Calculations on GeSbSe (space group C2/m) with r2SCAN+rVV10 yield a formation energy from the elements of -0.10 eV/atom. Calculations on Sn2Al3AuSc3 (space group P-62m) with DFT-r2SCAN yield a formation energy from the elements of -0.59 eV/atom. Calculations on PtBa4Si3 (space group Pmm2) with DFT-r2SCAN yield a formation energy from the elements of -0.62 eV/atom. With r2SCAN+rVV10, we obtain for AuRb5P2 (space group P63/mmc) a formation energy from the elements of -0.45 eV/atom. Calculations on CdNaK2Br5 (space group Cmc21) with r2SCAN+rVV10 yield a formation energy from the elements of -1.62 eV/atom. With DFT-r2SCAN, we obtain for Au4Pd4Mn (space group I4/mmm) a formation energy from the elements of -0.23 eV/atom. With DFT-r2SCAN, we obtain for Sn2AgCa3 (space group Pnma) a formation energy from the elements of -0.63 eV/atom. Calculations on GaLa12Si5 (space group Immm) with DFT-r2SCAN yield a formation energy from the elements of -0.55 eV/atom. Calculations on Mo4W3Ta4 (space group C2/m) with DFT-r2SCAN yield a formation energy from the elements of -0.10 eV/atom. Calculations on Fe8NbTi3 (space group R3m) with DFT-r2SCAN yield a formation energy from the elements of -0.17 eV/atom. With DFT-r2SCAN, we obtain for ScSn2 (space group Cmmm) a formation energy from the elements of -0.43 eV/atom. Calculations on Bi8Ag3Sr4 (space group P-4m2) with r2SCAN+rVV10 yield a formation energy from the elements of -0.48 eV/atom.